We ran r²SCAN on an H atom (of a hydroxyl; nearest O at 0.975 and 2.06 Å; its O has Ga at 1.92 Å (which has 4 O), In at 2.22 Å (6 O)) at interstitial H (charge -1; as a hydroxyl; nearest metals Ga at 2.4 Å, Zn at 2.7 Å, In at 2.7 Å, Ga at 2.9 Å and Ga at 3.0 Å) in amorphous InGaZnO4 (remark: such values missed their lab check, which had only other elements; a learned potential made the glass; metals trap two of the electrons, and in HSE06 such forms are almost never as stable as charge +1; includes a lasting rearrangement of the glass) and found that its quadrupole coupling C_Q of ²H is 0.268 MHz and its field-gradient asymmetry η is 0.08.